Within optPBE-vdW, neutral Ba on the In site in BaInO3 (space group Pm-3m) (calculated in a cell of 35 atoms) is found to have a DOS within ~0.4 eV of E_F of 0.660 states/eV per atom. Within r2SCAN+SOC, a neutral Si vacancy (site 3 of 5) in Sn5Ge2Si5 (space group P3m1) (calculated in a cell of 36 atoms) is found to have a DOS within ~0.4 eV of E_F of 0.180 states/eV per atom. MgCd2 (space group Fmmm) was studied in TM, where its DOS within ~0.4 eV of E_F equals 0.357 states/eV per atom. Within DFT (PBEsol), YIn2Sc3Pd6 (space group Immm) is found to have a DOS within ~0.4 eV of E_F of 0.560 states/eV per atom, a Hill shear modulus of 35.72 GPa, a Young's modulus E in the Hill approximation of 97.80 GPa, a highest zone-center phonon frequency of the computed cell of 255.5 cm-1, a ν_H of 0.369 and a polycrystalline longitudinal sound velocity of 4.494 km s⁻¹.